compound; theory; remark; result
gas-phase reaction HfCl3(OiPr) → HfCl2(OiPr) + Cl; ωB97M(2)//PBE0-D3(BJ); not checked against measurements; bond dissociation energy at 298 K (as an enthalpy) 510.0 kJ mol⁻¹
gas-phase reaction Hf(iBu)(NMe2)3 → Hf(NMe2)3 + iBu; PBE0-D3(BJ); not checked against measurements; "bond dissociation energy at 298 K (as an enthalpy) 305.3 kJ mol⁻¹; ΔS of reaction at T = 298 K and p = 1 bar 197 J/(mol K)"